Computed values

HSE gives CuHg2InSe4 (I-42m) a calculated direct band gap of 0.306 eV and a reciprocal of the direction-averaged inverse hole effective mass of 0.087 m0. HSE gives SrZrO3 (R-3) a calculated direct band gap of 6.431 eV. B3LYP predicts that In3P2Sb (I-4m2, no. 119) (under 1 GPa) has a calculated direct band gap of 0.928 eV. HSE predicts that CsNaHgSe2 (I-4m2, no. 119) (at the lattice parameters of CsNaHgTe2) has a calculated direct band gap of 1.241 eV. MS2 predicts that AlBAs2 (P-4m2, no. 115) (under uniaxial strain of +0.8% in the [001] direction) has a calculated direct band gap of 1.148 eV. DSH predicts that CsAcSeTe (R3m) (-0.8% uniaxial strain along [0001]) has a calculated direct band gap of 3.740 eV. HSE predicts that Cd2HgBe2Se5 (R3m, no. 160) has a calculated direct band gap of 1.395 eV. rVV10 predicts that YFBr2 (P6_3/mmc, no. 194) has a calculated direct band gap of 3.486 eV. LC-ωPBE gives Ca2GeTe2F2 (P-4m2, no. 115) a calculated direct band gap of 5.921 eV. vdW-DF predicts that K2HfI6 (R-3, no. 148) has a calculated direct band gap of 2.301 eV. DD-RSH-CAM gives HfTi2SiC4 (P3m1, no. 156) a calculated direct band gap of 1.451 eV. evGW0@r²SCAN predicts that Au2BrI (P-421m) has a calculated direct band gap of 2.721 eV. DD-RSH-CAM predicts that Cd5ZnS5Se (P3m1, no. 156) has a calculated direct band gap of 2.745 eV. LAK gives ZnInAsSe (R3m, no. 160) a calculated direct band gap of 0.821 eV. GW (G0W0@r²SCAN) predicts that Sr3AsBi (Pmmn, no. 59) has a calculated direct band gap of 1.421 eV. DD-r²SCANH gives Ca3CdO4 (Pmmm, no. 47) a calculated direct band gap of 5.404 eV. r²SCAN+SOC gives ordered Zn0.5Hg0.5Te (Pmn2_1, no. 31) (under 1 GPa) a calculated direct band gap of 0.333 eV. WC predicts that MgZn2S2Se (I-4m2, no. 119) ([110]–[001] shear strain: +0.75%) has a calculated direct band gap of 1.842 eV. r²SCAN predicts that Ga3PAs2 (P6_3mc, no. 186) has a calculated direct band gap of 1.185 eV. DFT-LDA predicts that CaO3 (Aea2, no. 41) has a calculated direct band gap of 2.202 eV. RS-DDH predicts that Ga2Se2S (Cm) has a calculated direct band gap of 1.859 eV. HSE predicts that CaLu2O4 (Cmcm) has a calculated direct band gap of 4.965 eV. HSE predicts that MgCd3HgSe5 (R3m, no. 160) has a calculated direct band gap of 1.102 eV. HSE predicts that ordered In0.25Al0.75N (Amm2, no. 38) has a calculated direct band gap of 3.169 eV. r²SCAN predicts that B2NP (Pmn2_1, no. 31) has a calculated direct band gap of 0.990 eV. MS1 gives ordered Mg0.75Zn0.25Te (P-43m, no. 215) ((111) plane strained biaxially by +4.5%, remaining dimensions unchanged) a calculated direct band gap of 1.935 eV. GLLB-SC gives GeSi2 (I4_1/amd, no. 141) a calculated direct band gap of 0.823 eV. HSE predicts that BiSbO4 (I4_1/a, no. 88) (at the lattice parameters of BiVO4) has a calculated direct band gap of 3.833 eV. HSE predicts that ordered Ba0.8Ca0.2Se (I4/mmm, no. 139) has a calculated direct band gap of 2.766 eV. AM05 predicts that ordered CaTe0.25Se0.75 (R-3m, no. 166) (at the lattice parameters of Sr4TeSe3) has a calculated direct band gap of 1.962 eV. HSE gives rock-salt InN (Fm-3m) (+3% uniaxial strain along [110], other dimensions held) a calculated direct band gap of 1.437 eV, a strain energy of 11.73 meV/atom and a uniaxial normal stress (compression negative) of 9.706 GPa. Experimentally, unstrained InN (P63mc) has a band gap of 0.7 eV (300 K, direct). GW (G0W0@r²SCAN) gives Rb2Li4PSb (Pmm2, no. 25) (at the lattice parameters of Cs2Li4PSb) a calculated direct band gap of 1.381 eV.